Simulation summary

Formula  Space group  System  Method  Remark  Result
Ca-doped Sr₅Ti₄O₁₃ (Ruddlesden-Popper phase, 4 Sr replaced per 2 formula units)  -  lowest arrangement found, stress-free, space group C2221, the ideal Ruddlesden-Popper cell's axes a ≤ b  LDA  the same calculation in PBEsol on the r2SCAN+rVV10 structure missed its lab check  optical relative permittivity parallel to a 5.91; bb component of the electronic dielectric tensor 5.91; ε_∞ along c 5.70
a-InGaZnO₄ model prepared by cooling at 3 K/ps  -  Zn atom (bonded to 4 O; to 5 O without the defect; 3.64 Å from the defect) at interstitial H (charge -1; as H on metal; nearest metals Ga at 1.8 Å, In at 1.9 Å, Ga at 2.6 Å, In at 2.8 Å and Zn at 3.5 Å)  HSE06 on r2SCAN geometries  such values missed their lab check; a learned potential made the glass; usually not the lowest form at this charge; includes a lasting rearrangement of the glass  ⁶⁷Zn quadrupolar coupling constant C_Q -29.5 MHz
monoclinic hafnium oxide  P2₁/c, No. 14  Sr dopant on a Hf site next to a Ti dopant on a Hf site, charge -1, spin 1/2, about C1 symmetry, nucleus: Hf with 7 O at 2.02 to 2.30 Å, 2.13 Å from the atom with the most spin  DD-PBE0 on HSE06 geometries  this charge is never the stable one; the isotropic part lacks core polarization  Hf-177 isotropic HFCC -11.1 MHz; dipolar ¹⁷⁷Hf hyperfine coupling constant T (A∥ = a_iso + 2T) 0.75 MHz
gaseous Pt(PF3)3  -  name: tris(trifluorophosphine)platinum  G0W0@ωB97X-D3(BJ)//ωB97X-D3(BJ)  not checked against measurements  negative of the energy of occupied level 7 relative to vacuum, counted from the highest, degenerate levels grouped 16.5 eV; negative of the energy of occupied level 8 relative to vacuum, counted from the highest, degenerate levels grouped 17.6 eV; negative of the energy of occupied level 9 relative to vacuum, counted from the highest, degenerate levels grouped 18.9 eV; negative of the energy of occupied level 10 relative to vacuum, counted from the highest, degenerate levels grouped 19.6 eV; negative of the energy of occupied level 11 relative to vacuum, counted from the highest, degenerate levels grouped 22.8 eV; negative of the energy of occupied level 12 relative to vacuum, counted from the highest, degenerate levels grouped 38.5 eV